Computed values

Task: estimate the DFT-r2SCAN result for CoSc₂S₄ (No. 227).
Answer: V_avg (vs. Li, lower cutoff 0.05 V) 0.84 V, capacity for lithium uptake on discharge to 0.05 V 774 mAh/g and volume expansion on discharge to 0.05 V vs. Li metal 68 %

Q: What does r2SCAN+rVV10 give for Sc₂Zr₃S₅ (No. 187)?
A: The V_avg (vs. Li, lower cutoff 0.05 V) is 0.26 V, the capacity for lithium uptake on discharge to 0.05 V is 512 mAh/g and the volume expansion on discharge to 0.05 V vs. Li metal is 95 %.